First-principles data

Nb2Co5Ni (Cmmm); MACE-MPA-0 (machine-learned potential); volume 12.4 Å³ per atom
BaLi2Se2 (I4/mmm); GGA-PBEsol; bulk modulus 41 GPa
Pb2AlTaO6 (Fm-3m); GGA-PBEsol; long-wavelength refractive index (mean over directions) 2.566; birefringence (extraordinary less ordinary index) 0.000
Ca2SnS3 (Immm); r2SCAN meta-GGA; highest zone-centre vibration of the computed cell 250.1 cm⁻¹
RhIn2 (Cmc21), +3% axial strain in the [001] direction; HSE06 hybrid DFT; density of states within about 0.2 eV of the Fermi level 0.273 states/eV per atom; energy relative to the unstrained cell 3.948 meV/atom; uniaxial stress, positive in tension 1.936 GPa
Ti6ZnAs2 (P-62m); r2SCAN meta-GGA; volume 16.0 Å³ per atom
HfTi3Ru2Pt2Sb4 (C2); r2SCANh; calculated band gap 1.54 eV
Cs4KClI4 (Immm); GGA-PBEsol; bulk modulus 11 GPa
Sb2Se2BrCl (Pm); AFQMC; cohesive energy 2.768 eV/atom
chalcopyrite magnesium silicon arsenide, biaxially strained by -1.5% in the (001) plane; DFT-LDA; volume 22.7 Å³ per atom
ZnS (P3m1), -1% biaxial strain in the (11-20) plane; r2SCAN meta-GGA; energy relative to the unstrained cell 1.764 meV/atom; mean in-plane stress, positive in tension -1.451 GPa
In2Al5Sb4As3 (R3m), at a pressure of 2 GPa; N12; volume 26.6 Å³ per atom